| Formula | Space group | Method | Mean Cd-site bond distance (CN = 10) [Å] |
|---|---|---|---|
| Mg₁₀Al₃Cd | Cm | GGA-PBE | 3.014 |